Simulation summary

compound & symmetry & theory & result \\
\hline
orthorhombic Zn$_{2}$(NH$_{2}$)F$_{3}$ & No. 62 & r²SCAN+rVV10 & theoretical density 3.71 g/cm^3; E$_{coh}$ 3.56 eV atom⁻¹ \\
rhombohedral GeSb$_{2}$Se$_{4}$ & No. 166 & r²SCAN+rVV10 & theoretical density 5.85 g/cm^3; E$_{hull}$ (compound itself excluded from the hull) 30 meV atom⁻¹; E$_{coh}$ 3.17 eV atom⁻¹ \\
hexagonal Mg$_{2}$BeP$_{2}$ & No. 194 & r²SCAN & theoretical density 2.07 g/cm^3; E$_{coh}$ 3.41 eV atom⁻¹ \\
monoclinic NaAlBrCl$_{3}$ & No. 8 & r²SCAN+rVV10 & theoretical density 2.43 g/cm^3; E$_{hull}$ (compound itself excluded from the hull) 26 meV atom⁻¹; E$_{coh}$ 3.54 eV atom⁻¹ \\
WTa$_{2}$CN$_{2}$ & Pm, No. 6 & r²SCAN & theoretical density 14.35 g/cm^3; E$_{coh}$ 7.60 eV atom⁻¹; N(E$_{F}$) 0.113 per eV per atom \\
Ni3MnO4 & Pm-3m & r²SCAN+U & theoretical density 6.37 g/cm^3; E$_{hull}$ (compound itself excluded from the hull) 38 meV atom⁻¹ \\
YAlSi & I41md & r²SCAN & theoretical density 3.93 g/cm^3; E$_{coh}$ 4.80 eV atom⁻¹; N(E$_{F}$) 0.069 per eV per atom \\
trigonal Mg$_{2}$OF$_{2}$ & No. 164 & r²SCAN & theoretical density 3.21 g/cm^3; E$_{hull}$ (compound itself excluded from the hull) 80 meV atom⁻¹; E$_{coh}$ 5.01 eV atom⁻¹ \\
tetragonal LaZnIn$_{2}$Al & No. 107 & r²SCAN & theoretical density 6.58 g/cm^3; E$_{hull}$ (compound itself excluded from the hull) 27 meV atom⁻¹; N(E$_{F}$) 0.23 per eV per atom \\
cubic CaScFeH$_{6}$ & No. 216 & r²SCAN & theoretical density 3.22 g/cm^3; E$_{hull}$ (compound itself excluded from the hull) 75 meV atom⁻¹; E$_{coh}$ 3.25 eV atom⁻¹; N(E$_{F}$) 0.33 per eV per atom \\
tetragonal NaAg$_{2}$Cl$_{3}$ & No. 139 & r²SCAN & theoretical density 4.44 g/cm^3; E$_{hull}$ (compound itself excluded from the hull) 1 meV atom⁻¹; E$_{coh}$ 2.91 eV atom⁻¹ \\
rhombohedral LaTiNbO$_{6}$ & No. 146 & r²SCAN & theoretical density 5.25 g/cm^3; E$_{hull}$ (compound itself excluded from the hull) 114 meV atom⁻¹; E$_{coh}$ 6.85 eV atom⁻¹ \\
trigonal Mn$_{3}$Ge$_{2}$Te$_{5}$ & No. 164 & r²SCAN+rVV10 & theoretical density 6.30 g/cm^3; E$_{hull}$ (compound itself excluded from the hull) 35 meV atom⁻¹; E$_{coh}$ 3.43 eV atom⁻¹ \\
hexagonal ScNiPH & No. 187 & r²SCAN & theoretical density 4.99 g/cm^3; E$_{hull}$ (compound itself excluded from the hull) -38 meV atom⁻¹; E$_{coh}$ 4.60 eV atom⁻¹; N(E$_{F}$) 0.21 per eV per atom \\
tetragonal Na$_{2}$MgTiS$_{4}$ & No. 82 & r²SCAN+rVV10 & theoretical density 2.08 g/cm^3; E$_{hull}$ (compound itself excluded from the hull) 93 meV atom⁻¹; E$_{coh}$ 4.13 eV atom⁻¹ \\
Ga3SbSe2Br2 & Imm2 & r²SCAN & theoretical density 4.48 g/cm^3; E$_{hull}$ (compound itself excluded from the hull) 32 meV atom⁻¹; E$_{coh}$ 3.01 eV atom⁻¹ \\